{"formula": "amorphous phase of In-Ga-Zn-O with 2:1:2 cation stoichiometry", "case": "O atom (bonded to 2 In and 1 Ga; 2.67 Å from the defect) at an O vacancy (charge +2; the missing O was bonded to 2 In, 1 Ga and 1 Zn; nearest metals Zn at 1.9 Å, Ga at 2.0 Å, In at 2.4 Å, In at 2.6 Å and Ga at 3.3 Å)", "xc": "r2SCAN", "remark": "not checked against measurements; a learned potential made the glass; without the cell's charged background, about 0.2 eV higher per unit of positive charge; with the core hole its sign may differ", "initial-state O 1s core-level shift (CLS) from the mean O binding energy in the defect-free film [eV]": 0.21, "initial-state oxygen 1s core-electron binding energy minus that of the same atom without the defect [eV]": 0.67}
{"formula": "dissociation of MoO2Cl2* into MoO2Cl* and Cl* on the Si-terminated (112) surface of tetragonal MoSi2 precovered with 8.1 Cl atoms/nm²", "case": "lateral cell area: 1.24 nm²", "xc": "rev-vdW-DF2", "remark": "this method missed its lab check on clean surfaces' barriers; the surface itself rearranges; the layer rearranges into a higher form than its reference, and a lower one may exist; it may split as it lands; the layer has a lower arrangement that the search missed; may include a further rebuilding of the surface; no saddle was found on the path", "proposed-path barrier height above the adsorbed initial state [eV]": 0.46}
{"formula": "the gas-phase dissociative electron attachment e⁻ + HfHF3 → HfF3⁻ + H", "xc": "ωB97M-V//ωB97X-D3(BJ)", "remark": "not checked against measurements", "0 K thermochemical threshold energy [eV]": 2.21}
{"formula": "Sn on Ga's site with added H near the interface of amorphous Al2O3 on amorphous InGa3Zn2O8", "case": "0.7 Å into the amorphous InGa3Zn2O8 from interface 1", "xc": "HSE06", "remark": "one site in one model; shallow levels aren't counted", "stable charge state q at EF = EV (amorphous InGa3Zn2O8) [e]": 2, "equilibrium charge state at EF = EC in a-InGa3Zn2O8 [e]": 0.00}
{"formula": "monoclinic HfO2", "sg": "P21/c", "case": "Cu on Hf's site, net spin 1 μB at charge -2 and 0 μB at charge -3", "xc": "DD-r²SCAN", "configuration coordinate displacement ΔQ for the -2/-3 transition [amu^½ Å]": 2.38, "maximum ionic displacement between the -2 and -3 charge states [angstrom]": 0.25}
{"formula": "α-cristobalite SiO2(101) with 4.9 single silanols per nm²", "case": "O atom (in C2H6InO3; bonded to H and O; accepting 2 H bonds from O, donating an H bond to O) of the adsorbed product of the step O-InMe2* + O3 → O-InMe(CH2-OOOH)* (earlier: InMe3 binds at O-H and loses Me as CH4), coverage 0.61 per nm²", "xc": "HSE06 ΔSCF on r²SCAN+rVV10 geometries", "remark": "its lab check passed, but had no case like this; the product may have lower forms", "O 1s core-level binding energy (CLBE, from the surface's pre-adsorption vacuum level, aligned to one measured peak) [eV]": 538.93, "XPS chemical shift of O 1s from the substrate component [eV]": 0.98}
{"formula": "GeO2/Ge(001) (model 2)", "case": "Ge atom (bonded to 2 O at 1.75 to 1.76 Å and 2 Ge at 2.41 to 2.42 Å; 2.5 Å into the Ge from the interface) in a stack", "xc": "r²SCAN ΔSCF on HSE06 geometries", "remark": "atoms' shifts narrowly missed their lab check; one small model of the interface", "core-level shift (CLS) of Ge 2p from its mean binding energy at interior sites of the germanium layer [eV]": 0.61}
{"formula": "TiN (titanium(III) nitride)", "sg": "#225", "case": "S bound to the Ti vacancy, S in 2-fold N coordination", "xc": "r²SCAN+rVV10 on rescaled r²SCAN geometries", "remark": "not checked against measurements; the small cell strains the interstitial, raising its energy", "Eb of interstitial S to the vacancy (no ZPE, Eb > 0 for attraction) [eV]": 2.28, "S–vacancy binding energy (relative to interstitial S, positive for attraction, with r2SCAN ZPE correction) [eV]": 2.29}
{"formula": "OsSi (osmium monosilicide)", "sg": "#221", "case": "Os vacancy (V_Os)", "xc": "r²SCAN + dilute-defect thermodynamics", "remark": "this method missed its lab check on diffusion in compounds; uses lower magnetic states in which it wasn't relaxed", "effective formation energy at 300 °C in the stoichiometric crystal [eV]": 0.89, "apparent defect formation energy at 300 °C, 0.2 at.% excess Os [eV]": 1.78, "apparent defect formation energy at 300 °C, 0.2 at.% excess Si [eV]": 0.00}
{"formula": "W native oxide, modeled as a-WO3 with 4.1 OH/nm²", "case": "bis(ethylcyclopentadienyl)ruthenium adsorbed on a full inhibitor layer of acetic acid (bound by AcOH + OH* → C2H3O2* + H2O; 3.4 per nm²), slab cell with a surface area of 1.46 nm²", "xc": "transition-state theory on optB88-vdW//r²SCAN+rVV10", "remark": "not checked against measurements; may be too low, as electrons probably enter the slab's coarsely sampled conduction band; one patch of a glass that a learned potential made; with estimated vibrations", "kB T² d ln k_des/dT for molecular desorption at 250 °C [eV]": 1.07, "decadic logarithm of the molecular desorption rate constant in s⁻¹ at 150 °C": 5.5, "decadic logarithm of the molecular desorption rate constant in s⁻¹ at 250 °C": 7.9, "decadic logarithm of the molecular desorption rate constant in s⁻¹ at 350 °C": 9.6}
{"formula": "Zn at the (11-23)[1-100] symmetric tilt grain boundary in hcp Ru", "case": "Ru-site substitution, solute areal density 3.63 nm⁻²", "xc": "r2SCAN", "minimum Zn-Ru distance [angstrom]": 2.61, "Bader charge on the zinc solute [e]": 0.35, "grain boundary expansion relative to the clean boundary, measured along the boundary normal [angstrom]": 0.00}
{"formula": "amorphous Al2O3 with 7.2 OH groups/nm²", "case": "surface O atom (bonded to H, and to Si of the adsorbate; donating an H bond to O; 1.2 Å below the adsorbate-free surface's top heavy atom) beside reacted SiH2 (turned into H3OSi (with OH from the slab, on Al)), coverage = 0.90/nm2", "xc": "r²SCAN ΔSCF on r²SCAN+rVV10 geometries", "remark": "its lab check passed, but had no case like this; one small patch, and a learned potential made the glass; the surface is metastable, as it has a lower form; other products may be lower", "O 1s core-level binding energy (CLBE, from the surface's pre-adsorption vacuum level, aligned to one measured peak) [eV]": 537.08, "XPS chemical shift of O 1s from the substrate component [eV]": 1.05, "ΔBE_initial(O 1s) vs. substrate peak [eV]": 0.55, "ΔBE_final(O 1s) vs. substrate peak [eV]": 0.50}
{"formula": "gaseous Si(OH)(OEt)2", "case": "name: diethoxo(hydroxo)silicon", "xc": "ωB97X-D3(BJ)", "zero-point vibrational energy [eV]": 4.274}
{"formula": "amorphous InGaZnO4 (a-InGaZnO4)", "case": "H atom (neighbours Ga at 1.73 Å (which has 4 O), In at 2.11 Å (5 O), In at 2.45 Å (5 O); nearest O at 2.56 and 2.66 Å) at an O vacancy holding one H (charge +1; as H on metal; the missing O was bonded to 3 In and 1 Ga; nearest metals Ga at 1.9 Å, In at 2.2 Å, In at 2.4 Å, In at 2.6 Å and Ga at 3.6 Å)", "xc": "LAK on r²SCAN geometries", "remark": "such values missed their lab check, which had only other elements; a learned potential made the glass", "NQCC C_Q for ²H [MHz]": 0.058, "asymmetry ηQ of the quadrupole coupling tensor": 0.22}
{"formula": "N_O defect in a-In-Ga-Zn-O with a cation ratio of In:Ga:Zn = 10:1:1", "case": "replacing O that was bonded to In at 2.11, 2.18, 2.20 and 2.44 Å, Fermi energy at the conduction band edge, with respect to ½N2 and ½O2", "xc": "DD-PBE0", "remark": "a learned potential made the glass; not checked against measurements, and a related check on crystals missed; one site in one model", "energy required to form the defect in charge state +1 [eV]": 4.80, "energy required to form the defect in charge state -1 [eV]": 3.97}
{"formula": "reaction BH3(NH3)(g) + e⁻ → BH2(NH3)⁻(g, weakly bound fragment complex) + H(g)", "xc": "B2GP-PLYP-D3(BJ)//ωB97X-D3(BJ)", "remark": "not checked against measurements", "0 K thermochemical threshold energy [eV]": 2.80}
{"formula": "cassiterite (tin(IV) oxide)", "case": "Ge dopant on a Sn site (Ge_Sn)", "xc": "r²SCAN with HSE06 band edges + a polaron self-interaction correction", "remark": "the host's gap may be too narrow", "trap level Et − Ev (+/0) [eV]": 0.35, "trap depth Ec − Et (+/0) [eV]": 2.50}
{"formula": "the gas-phase reaction H2O + Si(NH2)(OSiH3)3 → NH3 + Si(OH)(OSiH3)3", "case": "second reactant: a molecular model of an amino group on oxide; surface modeled: silicon oxynitride", "xc": "PW6B95-D3(BJ)//ωB97X-D3(BJ)", "remark": "not checked against measurements", "ΔH of reaction at 298 K [kJ/mol]": -43.5}
{"formula": "freestanding (001)-oriented monoclinic ZrO2 (P21/c) thin film with a thickness of 2 cation layers", "case": "double-sided H2O adsorption, 2 per side per 27 Å² cell", "xc": "r²SCAN+rVV10", "remark": "not checked against measurements; sensitive to the arrangement of H; the k-mesh can miss a band edge", "electron affinity from the bulk CBM, averaged over both surfaces [eV]": 2.24}
{"formula": "amorphous phase of In-Ga-Zn-O with 1:1:2 cation stoichiometry", "case": "O atom (bonded to 1 In and 2 Ga at 1.83 to 2.11 Å), pristine, quenched model 4", "xc": "r²SCAN with semicore states", "remark": "such values missed their lab check; a learned potential made the glass", "NQCC C_Q for ¹⁷O [MHz]": 6.16}
{"formula": "tetragonal (P42/nmc) ZrO2 with La on 3.12% of the cation sites and Nb on 3.12% of the cation sites", "case": "stress-free, one quasi-random Zr30LaNbO64 cell", "xc": "r2SCAN", "remark": "not checked against measurements", "shortest pseudocubic lattice parameter [angstrom]": 5.107, "intermediate pseudocubic lattice parameter [angstrom]": 5.112, "max(apc, bpc, cpc) [angstrom]": 5.252}
{"formula": "one K atom on free-standing monolayer 1H-MoS2 with a vacancy of one Mo and three of its S neighbours (cut from the upper face)", "xc": "RPBE on r²SCAN+rVV10 geometries", "remark": "the same calculation in r2SCAN+rVV10 missed its lab check", "binding energy at the most stable site, relative to the free atom (positive = bound) [eV]": 2.36, "ETS (through-sheet penetration, free atom = 0) [eV]": 1.21, "energy relative to an adatom on the pristine sheet at its deepest site [eV]": -1.14, "energy difference between the penetration transition state and an adatom on the pristine sheet, positive if the transition state is higher [eV]": 2.43}
{"formula": "SiHCl3 on the Si-terminated IrSi(011) surface (axes b < a < c)", "xc": "rev-vdW-DF2", "remark": "this method missed its lab check", "surface binding energy of the adsorbate, Eb (negative if bound) [eV]": -0.47, "formation energy relative to HCl(g), SiH4(g) and H2(g) [eV]": -2.89}
{"formula": "Ir at an Ti site in a-TiB2", "case": "arithmetic mean over sites", "xc": "r2SCAN", "remark": "not checked against measurements; a learned potential made the glass; sites were chosen for an easy hop of the host's atom", "hopping barrier to a neighbouring vacant Ti site [eV]": 1.36}
{"formula": "RhTe (rhodium monotelluride)", "sg": "#194", "case": "r2SCAN-optimized geometry", "xc": "PBEsol + Boltzmann transport with a constant mean free path", "remark": "not checked against measurements", "three-axis average of the transverse orbital MR at a field-mean free path product of 100 T nm [%]": 1.7, "three-axis average of the transverse orbital MR at a field-mean free path product of 1000 T nm [%]": 31, "orbital Δρ∥/ρ0 averaged over three axes at Bℓ = 100 T·nm [%]": 0.61, "orbital Δρ∥/ρ0 averaged over three axes at Bℓ = 1000 T·nm [%]": 11}
{"formula": "Ca-substituted Pbca ZrO2 (antipolar orthorhombic), Ca/(all cations) = 3.12%, compensating O vacancy site fraction = 1.56%", "case": "film constrained in plane to the (111) net of the polar phase, biaxially strained by 0%, own lowest-energy orientation, alloy modeled by one Zr31CaO63 SQS", "xc": "HSE06 on r²SCAN+rVV10 geometries", "remark": "not checked against measurements", "computed E_gap (counting any defect levels) [eV]": 5.19}
{"formula": "pre-reaction complex in the gas-phase reaction of MoOF4 with cyclo[NHSiH2NHSiH2] to give MoO(NHSiH2NHSiH2F)F3", "case": "singlet; second reactant: a molecular model of a silazane ring of two Si; surface modeled: silicon nitride", "xc": "ωB97X-D3(BJ)", "r_Si–F (bond formed during the reaction) [angstrom]": 3.12, "Mayer bond order (MBO) of the Si–F bond created during the reaction": 0.00}
{"formula": "amorphous indium zinc oxide with an atomic In:Zn ratio of 1:5", "case": "O atom (neighbours Zn at 1.93 Å (which has 4 O), Zn at 2.05 Å (4 O), In at 2.16 Å (6 O), In at 2.23 Å (6 O); 5.12 Å from the defect) at interstitial H (charge 0; as H on metal; nearest metals Zn at 1.7 Å, Zn at 1.7 Å, In at 2.8 Å, Zn at 3.0 Å and In at 3.0 Å)", "xc": "LAK on r²SCAN geometries", "remark": "a learned potential made the glass; the structure isn't a minimum in HSE06; this form is never the stable one in HSE06", "¹⁷O a_iso [MHz]": -15.2, "smallest-magnitude principal value of the ¹⁷O hyperfine tensor [MHz]": -2.0, "principal value of A(¹⁷O) with the second-largest magnitude [MHz]": -2.3, "principal ¹⁷O HFCC (largest in magnitude) [MHz]": -41.4}
{"formula": "gaseous N,N'-dimethyl-2,4-pentanediimine (enamine) (Hnacnac)", "case": "C atom (bonded to N and 2 C; C-N 1.30 Å, C-C 1.43 to 1.51 Å), isolated molecule", "xc": "PBEsol ΔSCF on r²SCAN+rVV10 geometries", "C 1s ionization potential (IP, relative to vacuum, aligned to one experimental line) [eV]": 290.76, "C 1s chemical shift referenced to the carbon atom bonded to 4 H in the free CH4 molecule [eV]": -0.08}
{"formula": "MnP-type nickel monosilicide", "xc": "r²SCAN + Boltzmann transport", "remark": "this method missed its lab check", "ρa(673 K), phonon-limited [μΩ cm]": 21.8, "electron-phonon resistivity at 673 K along [010] [μΩ cm]": 23.6, "phonon-limited electrical resistivity along c at 673 K [μΩ cm]": 23.2, "phonon-limited electrical resistivity at 673 K, averaged over directions [μΩ cm]": 22.9}
{"formula": "breakdown of Mo(CH3)F5 already adsorbed on molybdenum (321) into MoF5* and CH3*", "xc": "optB88-vdW//rev-vdW-DF2", "remark": "the same calculation in rev-vdW-DF2 missed its lab check; further bonds break past the saddle", "transition-state energy relative to the adsorbed reactant [eV]": 0.01}
{"formula": "gaseous Ta(O)Me2", "case": "name: dimethyloxotantalum", "xc": "ωB97M-V//ωB97X-D3(BJ)", "remark": "not checked against measurements", "IP_vert [eV]": 7.78, "IP_ad [eV]": 7.33, "electron affinity at the fixed neutral geometry [eV]": 0.87, "EA_adiab [eV]": 1.07, "anion vertical detachment energy [eV]": 1.20}